Formula & Symmetry & Theory & Remark & Result \\
\hline
Nb3U & P21/m & r2SCAN & the magnetic order is undecided & net magnetic moment μ 0.03 μB per atom \\
BiAuHfTe4 & P2/m & r²SCAN+rVV10 & - & mean atomic volume 32.3 Å³ per atom \\
SnAuCu2 (100) & Pmmn & r2SCAN & - & electron work function 4.45 eV \\
Sn2Nb2Zr2ScSi & Ima2 & r2SCAN & - & formation energy -0.59 eV/atom \\
CrSc5FeCu5O13 & P3m1 & r²SCAN+U & - & energy gain ΔE of the lowest spin order identified, collinear or noncollinear, vs. the candidate's own order 9.5 meV per magnetic atom; noncollinear stabilization energy with the crystal structure held fixed 12.1 meV per magnetic atom; angle between the nearest non-collinear spins 120 deg; noncollinear (NCL) energy gain ΔE vs. the lowest collinear (CL) state 9.5 meV per magnetic atom; stabilisation energy of non-coplanar magnetic order with respect to the lowest-energy planar or collinear order 0.0 meV per magnetic atom; energy of the FM state above the lowest magnetic order (collinear or noncollinear) 151 meV per magnetic atom \\
Ir2CeBa4O12 & R-3m & r2SCAN & the magnetic order is undecided & net magnetic moment μ 0.00 μB per atom \\
CoCeB4 & Pbam & r2SCAN & - & max. atomic moment 1.22 μB; μ_0M_s 0.00 T; Fermi-level spin polarization magnitude 0.00 %; energy change from FM to the most stable non-FM ordering -63 meV per magnetic atom \\
TiPb2O6 & P42/mnm & r²SCAN+rVV10 & - & computed minimum vertical gap between the valence and conduction bands 1.36 eV \\